Crystal, Symmetry, Theory, Remark, Calculated bandgap energy [eV]
Na3Er2IrS6, C2/m, r²SCAN, 4f levels left out, 2.03
V₈O₇, "Fm3̄m, no. 225", r²SCAN, -, 1.18
Al₂(CN₂)₃, "R3̄c, no. 167", HSE06, -, 4.21
Ag₃TaF₈, "C2/c, no. 15", r2SCAN+rVV10, -, 2.56